DFT results

formula & symmetry & system & theory & vacuum work function [eV] \\
\hline
hexagonal AsAuC$_2$Mn$_4$(11$\bar{2}$0) surface & P$\bar{6}$m2 & slab thickness = 5.9 Å & r²SCAN & 4.4 \\